{"compound": "WN", "space_group": "Pm-3m", "system": "Co on W's site", "method": "DFT (r2SCAN)", "remark": "not checked against measurements", "defect formation energy of dissolved Co, chemical potentials fixed by bulk Co and bulk W [eV]": 2.05}
{"compound": "Al2 Au1", "space_group": "No. 225", "system": "N bound to the Au vacancy, N next to 4 Al, including the vacancy's formation, N taken from N2 gas, removed Au referred to the pure element", "method": "RPBE on rescaled r²SCAN geometries", "remark": "not checked against measurements", "solution energy without ZPE correction [eV]": 2.30, "solution energy E_sol with r²SCAN ZPE [eV]": 2.30}
{"compound": "Al3 Sc1", "space_group": "No. 221", "system": "Ir replacing Al", "method": "RPBE on r²SCAN geometries", "remark": "not checked against measurements", "defect formation energy of dissolved Ir, chemical potentials fixed by bulk Ir and bulk Al [eV]": -1.26}
{"compound": "Os", "space_group": "No. 194", "system": "substitutional Al atom", "method": "RPBE on r²SCAN geometries", "remark": "not checked against measurements", "dissolution energy of Al, referenced to bulk Al [eV]": -0.10}
{"compound": "additional Zn atom in F-doped silica glass (SiOF) with 7% F", "system": "charge +2, Fermi level at mid-gap, mean over cells' lowest sites", "method": "HSE06 on r²SCAN geometries", "remark": "not checked against measurements; the glass is a bond-switching model", "solution energy referenced to the isolated Zn atom [eV]": 1.32}
{"compound": "single Ga impurity in phosphosilicate glass at 1 P : 8 Si", "system": "charge +3, Fermi level at mid-gap, mean over cells' lowest sites", "method": "HSE06 on r²SCAN geometries", "remark": "not checked against measurements; the glass is a bond-switching model", "solution energy referenced to the isolated Ga atom [eV]": 1.62}
{"compound": "Si2 Ta1", "space_group": "No. 180", "system": "Mn replacing Ta", "method": "PBEsol on r²SCAN geometries", "remark": "not checked against measurements", "defect formation energy of dissolved Mn, chemical potentials fixed by bulk Mn and bulk Ta [eV]": 1.28}
{"compound": "Ni1 Si1", "space_group": "No. 62", "system": "interstitial In", "method": "DFT (r2SCAN)", "remark": "not checked against measurements; it pushes an atom of Ni off its site", "dissolution energy of In, referenced to bulk In [eV]": 3.84}
{"compound": "densified amorphous SiO2", "system": "one CH4 molecule, at one cell's lowest site, centred 2.45 Å from the nearest atom of the undisturbed glass, closest contact H to O 2.18 Å", "method": "r²SCAN on r²SCAN+rVV10 geometries", "remark": "not checked against measurements; the glass is a bond-switching model", "E_sol (vs. free gas, < 0 if bound) [eV]": 0.73}
{"compound": "C1 Ta2", "space_group": "No. 164", "system": "Al replacing Ta", "method": "DFT (r2SCAN)", "remark": "not checked against measurements", "defect formation energy of dissolved Al, chemical potentials fixed by bulk Al and bulk Ta [eV]": 1.72}
{"compound": "Mo1 Si2", "space_group": "No. 139", "system": "Ag replacing Mo", "method": "optB86b-vdW on r²SCAN geometries", "remark": "not checked against measurements; may not be converged with the cell's size", "defect formation energy of dissolved Ag, chemical potentials fixed by bulk Ag and bulk Mo [eV]": 3.96}
{"compound": "Ir1 O2", "space_group": "No. 136", "system": "F bound to the Ir vacancy, F next to 2 Ir and 1 O, host O displaced off the lattice sites, including the vacancy's formation, F taken from F2 gas, removed Ir referred to the pure element", "method": "PBEsol on rescaled r²SCAN geometries", "remark": "not checked against measurements", "solution energy without ZPE correction [eV]": 3.74, "solution energy E_sol with r²SCAN ZPE [eV]": 3.78}